Simulation summary

tetragonal Ga4N2AsSb in P-4m2, tetragonal by DFT (PBEsol) -> density of states within about 0.2 eV of the Fermi level 0.263 states/eV per atom
magnesium metasilicate perovskite by SG4 -> calculated band gap 5.78 eV; vs measured: MgSiO3 (enstatite, Pbca): band gap 8.8 eV (300 K, normal-incidence specular reflectance)
cubic ordered HfZrMo0.75W0.25Ir in P-43m, cubic, +1.5% biaxial strain in the (001) plane by DFT (PBEsol) -> density of states within about 0.4 eV of the Fermi level 0.791 states/eV per atom, energy relative to the unstrained cell 8.816 meV/atom, mean in-plane stress, positive in tension 5.408 GPa
monoclinic SnSbSe2 in P21/m, monoclinic, -1.5% biaxial strain in the (001) plane by DFT (PBEsol) -> density of states within about 0.2 eV of the Fermi level 0.225 states/eV per atom, energy relative to the unstrained cell 1.488 meV/atom, mean in-plane stress, positive in tension -0.275 GPa
hexagonal LiGdSn in P63mc, hexagonal by PBE+U -> volume 23.9 Å³/atom
In3Ga2As3Sb2 in Imm2, +3% uniaxial strain along [010] by r2SCAN meta-GGA -> longest distance from Ga to its first shell of neighbours 2.675 Å, mean transverse strain -0.777 %
LaLuSe3 in Pnma by MACE-MPA-0+D3(BJ) (machine-learned potential) -> shear modulus (Hill average) 27.92 GPa, Young's modulus (Hill average) 72.72 GPa, Poisson's ratio (Hill average) 0.302, longitudinal speed of sound in a polycrystal 3.773 km/s, transverse speed of sound in a polycrystal 2.008 km/s, elastic Debye temperature 224.3 K
C40 chromium disilicide in P6222, hexagonal, +1% uniaxial strain along [0001] by r2SCAN meta-GGA -> mean transverse strain -0.213 %